Ba₂₃Co₇NO₄₀Rb [Pm, #6] by r2SCAN+U => density 5.82 g/cm^3, signed distance to the hull of all other phases (positive above) 15 meV atom⁻¹
Sc6Zr14CdB38Bi [P3m1] by r2SCAN => density 5.77 g/cm^3, signed distance to the hull of all other phases (positive above) 29 meV atom⁻¹, atomisation energy per atom 6.69 eV per atom, density of states at the Fermi energy 0.19 per eV per atom
CsRbS [Pnma, #62] by rev-vdW-DF2 => density 3.79 g/cm^3, signed distance to the hull of all other phases (positive above) -19 meV atom⁻¹
AgHfInS₄ [Imma, #74] by r2SCAN+rVV10 => density 5.67 g/cm^3, signed distance to the hull of all other phases (positive above) 7 meV atom⁻¹, atomisation energy per atom 4.62 eV per atom
Al₃₂As₃₁Bi [P-43m, #215] by r2SCANh => density 3.83 g/cm^3, signed distance to the hull of all other phases (positive above) 8 meV atom⁻¹
Al₄La₄Li₁₀O₂₀SiSr [Cm, #8] by PBE0 => density 4.34 g/cm^3, signed distance to the hull of all other phases (positive above) 32 meV atom⁻¹
Nb₃O₆Y [P-62m, #189] by r2SCAN => density 6.02 g/cm^3, signed distance to the hull of all other phases (positive above) -26 meV atom⁻¹, atomisation energy per atom 7.04 eV per atom
Au₂Si₆W₃ [Immm, #71] by r2SCAN => density 11.39 g/cm^3, atomisation energy per atom 5.44 eV per atom, density of states at the Fermi energy 0.267 per eV per atom
RhS₁₄Ti₃V₄ [P3, #143] by r2SCAN => density 3.71 g/cm^3, signed distance to the hull of all other phases (positive above) 15 meV atom⁻¹, atomisation energy per atom 4.85 eV per atom
Al₃Cr₄MnO₁₂ [P-1, #2] by r2SCAN+U => density 4.77 g/cm^3, signed distance to the hull of all other phases (positive above) 34 meV atom⁻¹
Co₂Mo₃Si₃ [Cmcm, #63] by r2SCAN => density 7.88 g/cm^3, signed distance to the hull of all other phases (positive above) 90 meV atom⁻¹, atomisation energy per atom 5.38 eV per atom, density of states at the Fermi energy 0.47 per eV per atom
YGaN [P4/nmm] by r2SCAN => density 6.25 g/cm^3, atomisation energy per atom 5.08 eV per atom, density of states at the Fermi energy 0.249 per eV per atom
Cl₆MgSr₂ [P-3, #147] by r2SCAN+rVV10 => density 3.25 g/cm^3, atomisation energy per atom 4.17 eV per atom
InLiMgO₆Te [Pna2₁, #33] by r2SCAN+rVV10 => density 5.39 g/cm^3, signed distance to the hull of all other phases (positive above) 57 meV atom⁻¹, atomisation energy per atom 4.50 eV per atom
C₂Zr₃ [R-3m, #166] by r2SCAN+rVV10 => density 6.25 g/cm^3, signed distance to the hull of all other phases (positive above) 67 meV atom⁻¹, atomisation energy per atom 7.51 eV per atom, density of states at the Fermi energy 0.21 per eV per atom
Pd₇Se₆ [Pm-3m, #221] by r2SCAN => density 8.21 g/cm^3, signed distance to the hull of all other phases (positive above) 6 meV atom⁻¹, atomisation energy per atom 3.74 eV per atom, density of states at the Fermi energy 0.42 per eV per atom